Calculated properties

PET-OMat-S (machine-learned potential) predicts that InSnBi in F-43m has a bulk elastic modulus of 41 GPa.
HSEsol predicts that WS2O in P4/mmm has a computed VBM–CBM gap of 0.00 eV.